DFT results

β2 phase of the otherwise clean GaAs(001)-(2×4) surface, reaction H2(g) + CH3* → H* + CH4(g) (exchange with a surface group; the molecule's H atom bonds to the surface group's C atom, and the rest of the molecule stays on the surface) at a surface Ga atom at the trench's edge, a neighbouring As bears H, 2.55 nm² cell by ωB97M-V//r2SCAN+rVV10 (remark: not checked against measurements) => net reaction energy including product desorption, from separated reactants to separated products 0.23 eV, reaction energy ΔE, separated reactants → separated products, at the most favorable site found -0.28 eV, reaction energy to the adsorbed product state, referenced to the separated reactants, before desorption -0.05 eV
freestanding (100)-oriented ZrO2 thin film 6 cation layers thick, cut from the ferroelectric orthorhombic Pca2_1 phase, polar axis c, 1×2 cell, bare, doped with 1 Hf for Zr per 51 Å² cell, dopants in the outermost cation layer by one-shot HSE06 on r2SCAN+rVV10 orbitals and geometries (remark: not checked against measurements; the doped film is only metastable; the k-mesh can miss a band edge) => ionization energy of the surface near the dopants 8.33 eV, ionization energy (IE) on the side opposite the dopants 8.28 eV, electron affinity (EA) at the face closest to the dopants 3.17 eV, surface electron affinity on the side of the slab furthest from the dopant atoms 3.12 eV, calculated bandgap (counting any surface states) 5.16 eV
fluorinated α-Al2O3(0001), with 10.2 F per nm², reaction Al* + F* + CH3COOH(g) → Al(CH3COO)* + HF(g) at a top Al atom (originally bonded to 3 F and 3 O), in a rebuilt form of the surface, 1.37 nm² cell by rev-vdW-DF2//r2SCAN+rVV10 (remark: not checked against measurements; the surface has many rebuilt forms, and lower ones may exist) => reaction energy for uptake of the ligand -1.22 eV
beta-Ga2O3 (010) (clean surface), Hf atom (bonded to 3 N and C, and to 2 O of the surface) of intact adsorbed HfCp(NMe2)3, coverage 0.73 per nm² by PBEsol ΔSCF on r2SCAN+rVV10 geometries (remark: not checked against measurements; the surface is metastable, as it has a lower form; partly dissociated, with a bond stretched by over 18%; a bond of the surface opens; less sure for a transition metal in a compound) => Hf 4f7/2 BE shift vs. Hf bound to 3 N and 5 C in CpHf(NMe2)3 vapor 1.99 eV
reaction Ru(cymene)(chd)* → Ru(cymene)* + chd* on Ru(10-15) precovered with 11.8 H per nm², 1.69 nm² cell, chd: 1,3-cyclohexadiene, cymene: p-cymene by rev-vdW-DF2 (remark: this method missed its lab check on clean surfaces' barriers; the barrier may be far too high, as the path may not begin at the reactant's lowest pose) => ETS relative to the gas-phase reactant -3.21 eV, transition-state energy relative to that on the clean surface, both referenced to the gas phase 1.97 eV
quartz (SiO2) (P3221), pair made of fluorine in an interstitial position and hafnium replacing silicon, net spin 1 μB at charge 0 and 0 μB at charge -1, in a metastable form at charge -1 by r2SCAN + one-dimensional multiphonon theory with HSE06 coupling (remark: from an extrapolated curve; other routes probably dominate; near or past the s-wave limit, so it only shows fast capture; such values missed their lab check badly, and real capture can be far faster) => direct multiphonon hole capture cross-section at room temperature, charge state -1 1.2e-12 cm²
4H-SiC (P63mc), F on C's site next to Ge on Si's site, 4H polytype, charge 0, spin 1/2, on the hexagonal site of Si and the quasi-cubic site of C, about C1 symmetry, nucleus: Ge with 3 C at 1.95 to 2.06 Å, part of the defect, 3.53 Å from the atom with the most spin by DD-PBE0 on HSE06 geometries (remark: rough, as it's sensitive to the k-mesh; the isotropic part lacks core polarization) => isotropic hyperfine coupling A_iso of the ⁷³Ge nucleus -3.84 MHz, b(⁷³Ge) (hyperfine tensor with A∥ = a + 2b) -0.34 MHz
oxygen vacancy (V_O) close to the interface of ZnO(11-20) with amorphous Al2O3, 0.5 Å into the ZnO from interface 1, at a site bonded to 1 Al + 3 Zn by TASK (remark: one site in one model; a metastable level in HSE06; the same calculation in HSE06 missed its lab check) => defect transition level (+2/+1) above EV of ZnO 1.45 eV, defect transition level (+1/0) above EV of ZnO 0.94 eV
SiH2Cl2* → SiHCl2* + H* on F-precovered, Si-terminated Mo3Si(110) (14.8 F/nm²), 1.35 nm² cell by rev-vdW-DF2 (remark: not checked against measurements; the surface itself rearranges; the layer rearranges into a lower form than its reference; it may split as it lands; the layer rearranges into a higher form than its reference, and a lower one may exist; the layer has a lower arrangement that the search missed; may include a further rebuilding of the surface) => energy change of the surface reaction, each species adsorbed on its own -0.12 eV
wurtzite AlN (P63mc), Y on Al's site next to Zn on Al's site, charge -1, atom: Zn with 4 N at 2.01 to 2.02 Å, part of the defect by DFT (r2SCAN) => ground-state Bader charge of Zn 1.06 e
amorphous In-Zn oxide (In:Zn = 1:1), Zn atom (bonded to 4 O; to 5 O without the defect; 2.21 Å from the defect) at an O vacancy (charge +2; the missing O was bonded to 3 In and 1 Zn; nearest metals In at 2.0 Å, Zn at 2.2 Å, In at 2.4 Å, In at 2.5 Å and In at 3.5 Å) by DFT (r2SCAN) (remark: such values missed their lab check; a learned potential made the glass) => ⁶⁷Zn quadrupolar coupling constant C_Q 20.9 MHz, η (EFG) 0.40
decomposition of adsorbed OC(O)CC(O)O to adsorbed CC(O)O and adsorbed CO2 on the Ir(100) surface by rev-vdW-DF2 (remark: not checked against measurements) => energy change of the surface reaction, each species adsorbed on its own 0.29 eV
V2AlC (P63/mmc), Ca on Al's site by PBEsol on r2SCAN geometries (remark: not checked against measurements) => dissolution energy of Ca with elemental bulk Ca and Al as reference states 2.91 eV
TiN(111), with a full layer of NH in the places of the next N, C atom (in C6H18HfN3; bonded to 3 H and N; one of 6 alike) of the adsorbed product of the step N-H* + Hf(NMe2)4 → N-Hf(NMe2)3* + HNMe2, coverage 1.08 per nm² by r2SCAN ΔSCF on r2SCAN+rVV10 geometries (remark: not checked against measurements; an idealized termination; the product may have lower forms; the hole is probably overscreened in this small cell) => core-level C 1s binding-energy shift (relative to C bonded to 3 H and N in gaseous Hf(NMe2)4, a mean over 8 such atoms, after adding the adsorbate-free surface's work function) -2.61 eV, final-state (screening) part of the C 1s shift (relative to C bonded to 3 H and N in gaseous Hf(NMe2)4, a mean over 8 such atoms, after adding the adsorbate-free surface's work function) -1.51 eV
3C-SiC (F-43m) with Se on 3.12% of the C sites (1.5×10²¹ cm⁻³), periodic array of neutral dopants, at the undoped r2SCAN lattice, no spin-orbit coupling by HSE06 on r2SCAN geometries (remark: not checked against measurements) => electron Fermi energy (EF − Ec) from the unperturbed host band structure at the same carrier concentration 0.983 eV, DOS(EF) of the pristine host under equivalent rigid-band electron doping 5.4e+21 per eV per cm³
wurtzite ZnO, pair made of hydrogen in an interstitial position and fluorine replacing oxygen, net spin 1 μB at charge +1 and 0 μB at charge 0 by DFT (r2SCAN) (remark: one charge is never the lowest (negative U); the pair isn't bound at some charges; such values missed their lab check) => ΔE_rel at q = 0, initial geometry q = +1 0.77 eV